Simulation summary

interstitial oxygen in amorphous indium gallium oxide (In:Ga = 1:5), at a site where it rests at charge 0 as a peroxide ion, with O bonded to Ga at 1.88 Å, In at 2.13 Å, and O bonded to Ga at 1.86 Å; HSE06 hybrid DFT (remark: a learned potential made the glass; not checked against measurements, and a related check on crystals missed; a single hole may be bound too weakly; one site in one model); (−/0) thermodynamic transition level below the conduction band edge 0.91 eV; (−/0) thermodynamic transition level above the valence band edge 2.22 eV